Calculated properties

According to r2SCAN, KBaBO3 (C2/m) has a volume of 15 Å³ per atom.
According to r2SCAN, Ga5Al3Sb4As4 (Amm2) (-1.5% uniaxial strain along [100]) has a volume of 26 Å³ per atom.